According to PBEsol, MgCN2 in No. 166 ((0001) in-plane biaxial strain of +2.4%) has a volume of 11.3 Å³/atom.